When monoclinic elemental silver (Ag) in #12 is calculated with r²SCAN, the enthalpy of formation is 0.03 eV per atom.